PtIrCaGe2 (space group No. 129) by DFT (r2SCAN) → K0 135 GPa
Al3CuMn2 (space group No. 65) by DFT (r2SCAN) → K0 109 GPa
BaMg2Hf2O7 (space group I4/mmm) by DFT (r2SCAN) → K0 163 GPa
Ti6N5 (space group C2/m) by DFT (r2SCAN) → K0 247 GPa
Rh7Ir (space group Fm-3m) by DFT (r2SCAN) → K0 295 GPa
CrBa3O5 (space group No. 140) by r2SCAN+U → K0 78 GPa
Ca3La2N4 (space group C2/m) by DFT (r2SCAN) → K0 55 GPa
AgCaP3O9 (space group No. 2) by DFT (r2SCAN) → K0 66 GPa